Calculated properties

With r2SCAN+rVV10, we obtain for a free-standing (101) film of 4 cation layers cut from polar orthorhombic (Pca21) ZrO2 (polar axis c, with 1 × (F⁻ added on the positive face and O replaced by F on the negative face) per 37 Å² cell) (remark: not checked against measurements) a polar displacement in the film's middle as a share of the bulk's (along the bulk's direction) of 96 %, a polar displacement of the cations relative to the anions in the film's middle (in-plane magnitude) of 0.171 Å and a polar displacement of the cations relative to the anions in the film's middle (toward the positive face) of 0.223 Å. Calculations on a slab model of the orthorhombic Pca21 Hf0.5Zr0.5O2 (001) surface (free-standing, 6 cation layers) ([001] polar axis, Hf and Zr on alternating atomic planes, adsorption of 3 H2O per face plus transfer of 1 H⁺ from the positive to the negative face in each 26 Å² cell) with r2SCAN+rVV10 (remark: not checked against measurements) yield a polar displacement in the film's middle as a share of the bulk's (along the bulk's direction) of 108 %, a polar displacement of the cations relative to the anions in the film's middle (in-plane magnitude) of 0.005 Å and a polar displacement of the cations relative to the anions in the film's middle (toward the positive face) of 0.313 Å. With r2SCAN+rVV10, we obtain for a free-standing (111) film of 8 cation layers cut from polar orthorhombic (Pca21) HfO2 (polar axis c, with 1 × (F⁻ added on the positive face and O replaced by F on the negative face) per 45 Å² cell) (remark: not checked against measurements) a polar displacement in the film's middle as a share of the bulk's (along the bulk's direction) of 102 %, a polar displacement of the cations relative to the anions in the film's middle (in-plane magnitude) of 0.233 Å and a polar displacement of the cations relative to the anions in the film's middle (toward the positive face) of 0.180 Å.